First-principles data

Within PBEsol ΔSCF on r2SCAN+rVV10 geometries, a surface Hf atom (bonded to 6 O, and to O and C of the adsorbate; 1.6 Å below the adsorbate-free surface's top heavy atom) beside intact adsorbed CO2 on surface-hydroxylated m-HfO₂(1̄11) (2.3 OH_t and 2.3 OH_br per nm²) (0.76 nm⁻² coverage) (remark: its lab check passed, but had no case like this; its calibration, in a metal, may not carry over; at best metastable, as a reacted form is lower; less sure for a transition metal in a compound) is found to have a Hf 4f7/2 core ionization energy (relative to the vacuum level of the surface with no adsorbate, calibrated using one experimental peak) of 21.30 eV.

A Hf atom (in Cl3Hf; bonded to 3 Cl, and to 3 N of the surface) of the adsorbed product of the step N-H* + HfCl4 → N-HfCl3* + HCl on α-cristobalite SiO2(101) with 4.9 NH2 per nm² (coverage 0.61 per nm²) was studied in PBEsol ΔSCF on r2SCAN+rVV10 geometries (remark: its lab check passed, but had no case like this; one of several forms of this termination; the surface is metastable, as it has a lower form; its calibration, in a metal, may not carry over; the product may have lower forms; less sure for a transition metal in a compound), where its Hf 4f7/2 core ionization energy (relative to the vacuum level of the surface with no adsorbate, calibrated using one experimental peak) equals 20.64 eV.